Simulation summary

With r²SCAN molecular dynamics, we obtain for one impact of a neutral 25 eV Xe atom on fluorinated monoclinic HfO2(-111) with 18.3 × 10¹⁴ F atoms/cm² (incident along the normal, aimed at a point 0.1 Å from the highest Hf atom, on a line that passes 0.54 Å from F 1.8 Å above the top and 0.10 Å from Hf at the top, slab at 0 K, at the moment of the greatest force on the projectile) (remark: the total energy wasn't well conserved; one trajectory, not a mean) a projectile KE of 2.51 eV.